Q: What does HSE06 + spin-orbit coupling give for CaCuScTe3 (P21/m)?
A: The undoped Seebeck coefficient (600 K) is -38 μV/K and the undoped Seebeck coefficient (900 K) is -32 μV/K.

Q: What does r2SCAN + spin-orbit coupling give for electrons as charge carriers in BiB4O6(OH)3 (P-1) (remark: The electrons are so heavy that they may hop rather than move in bands, which the calculation assumes)?
A: The Seebeck coefficient at 900 K (doping 1e+18 per cm³) is -755 μV/K, the Seebeck coefficient at 900 K (doping 1e+19 per cm³) is -557 μV/K, the Seebeck coefficient at 900 K (doping 1e+20 per cm³) is -358 μV/K and the Seebeck coefficient at 900 K (doping 1e+21 per cm³) is -154 μV/K.

Task: estimate the r2SCAN result for Ba2NdCu2NbO8 (P4/mmm).
Answer: highest mode slope 5.3 cm-1/GPa, highest mode Gruneisen parameter 1.03, least Gruneisen parameter of modes from 50 cm-1 0.34 and bulk modulus 130 GPa

Task: estimate the r2SCAN result for Ba3Sc2O5F2 (I4/mmm).
Answer: rms displacement along one axis at 298 K (Ba) 0.086 Å, rms displacement along one axis at 298 K (Sc) 0.068 Å, rms displacement along one axis at 298 K (O) 0.096 Å and rms displacement along one axis at 298 K (F) 0.134 Å

Task: estimate the r2SCAN+U result for AlVO3 (P-1).
Answer: rms displacement at 298 K (O, a) 0.063 Å, rms displacement at 298 K (O, b) 0.062 Å and rms displacement at 298 K (O, c) 0.065 Å

Task: estimate the r2SCAN result for urusovite (CuAlO(AsO4)) (at 300 K).
Answer: frequency below which heat is carried (50%) 54 cm-1 and frequency below which heat is carried (90%) 176 cm-1

Q: What does r2SCAN give for PbFCl-type YOCl (at 600 K)?
A: The frequency below which heat is carried in 100 nm grains (50%) is 123 cm-1 and the frequency below which heat is carried in 100 nm grains (90%) is 454 cm-1.

Task: estimate the r2SCAN + spin-orbit coupling result for electrons as charge carriers in BaBi2O4 (C2/m).
Answer: Seebeck coefficient at 600 K (doping 1e+18 per cm³) -603 μV/K, Seebeck coefficient at 600 K (doping 1e+19 per cm³) -405 μV/K, Seebeck coefficient at 600 K (doping 1e+20 per cm³) -212 μV/K and Seebeck coefficient at 600 K (doping 1e+21 per cm³) -49 μV/K

Q: What does r2SCAN+rVV10 give for Ba2HBr2F (P-4m2) (at 300 K)?
A: The frequency below which heat is carried (50%) is 57 cm-1 and the frequency below which heat is carried (90%) is 98 cm-1.

Task: estimate the r2SCAN result for Ag2Nb4O11 (Cc).
Answer: highest polar longitudinal frequency 884 cm-1

Task: estimate the r2SCAN+U result for NiGaAlO4 (Imma) (at 600 K).
Answer: lattice thermal conductivity 16 W/(m K), isotopically pure lattice thermal conductivity 17 W/(m K), lattice thermal conductivity in 100 nm grains 9.7 W/(m K), lattice thermal diffusivity 4.2 mm²/s, isochoric heat capacity 3.90 MJ/(m³ K) and heat capacity weighted anharmonic linewidth percent of frequency 1.8

Task: estimate the r2SCAN result for CaSnWO6 (P-31c) (at 300 K).
Answer: lattice thermal conductivity (a) 6.0 W/(m K), lattice thermal conductivity (b) 6.0 W/(m K) and lattice thermal conductivity (c) 3.0 W/(m K)

Task: estimate the r2SCAN+rVV10 result for CsGdS2 (P6_3/mmc) (at 600 K).
Answer: lattice thermal conductivity within one 100 nm grain (a) 1.7 W/(m K), lattice thermal conductivity within one 100 nm grain (b) 1.7 W/(m K) and lattice thermal conductivity within one 100 nm grain (c) 0.90 W/(m K)

Task: estimate the PBEsol + spin-orbit coupling result for NiCuSb2 (P-3m1).
Answer: resistivity rise at 300 K 0.35 % per K, resistivity at 77 K 1.6 μΩ cm, resistivity of 8nm wire along best of three axes at 300 K 20 μΩ cm, current weighted mean free path at 300 K 14 nm, Drude lifetime at 300 K 14 fs and electronic thermal conductivity by Wiedemann Franz at 300 K 83 W/(m K)

Q: What does r2SCAN+U give for Ba5Sm8Mn4O21 (I4/m)?
A: The rms displacement at 298 K (Ba, c) is 0.094 Å, the rms displacement at 298 K (Ba, perpendicular to c) is 0.094 Å, the rms displacement at 298 K (Sm, c) is 0.064 Å, the rms displacement at 298 K (Sm, perpendicular to c) is 0.065 Å, the rms displacement at 298 K (Mn, c) is 0.072 Å and the rms displacement at 298 K (Mn, perpendicular to c) is 0.075 Å.

Task: estimate the r2SCAN result for Ti3Ni4Bi4 (I-42m) (at 300 K).
Answer: median free path (heat carriers) 110 nm, median speed (heat carriers) 2.2 km/s and median lifetime (heat carriers) 50 ps